DFT results

- Zn2AuMg in F-43m, #216: DFT (r2SCAN) formation enthalpy -0.24 eV/atom
- TiRuSi in P-62m: DFT-PBEsol magnetic moment per atom 0.00 Bohr magnetons per atom
- Be3MgSe4 in I-42m, #121: r2SCAN+rVV10 cell volume per atom 19.1 Å^3/atom
- Te3Se4 in C2/c, start: r²SCAN: G₀W₀@r2SCAN G0W0 electron lifetime at 2 eV 6.5 fs, G0W0 electron inelastic mean free path at 2 eV 2.2 nm, inelastic lifetime τ of 2 eV holes in the G0W0 approximation 3.8 fs, hole IMFP at 2 eV (G0W0) 1.2 nm, G0W0 electron inelastic mean free path at 5 eV 2.3 nm
- PtFe2MgO6 in R3, #146, double counting: following, bands: pbesol, kelvin: 600, wavelength: 633: PBEsol+DMFT at 600 K with no U on the anions paramagnetic-phase gap from DMFT optics 1.7 eV, DMFT reflectance at 633 nm 22 %, absorption coefficient at a wavelength of 633 nm from dynamical mean-field theory 9.4 per μm, E(α = 5 μm⁻¹) in DMFT (insulator) 1.8 eV, solar-weighted absorptance of a 200 nm layer from dynamical mean-field theory 42 %
- BeYSi2(001) surface in Cmcm, #63: r2SCAN+rVV10 surface energy γ 0.91 J/m^2
- Li4Ta3NbO12 in R3, (10-14) surface: DFT (r2SCAN) surface energy γ 1.02 J/m^2
- ordered Mg0.2Zn0.8O in P3m1, #156: DFT (r2SCAN) cell volume per atom 11.8 Å^3/atom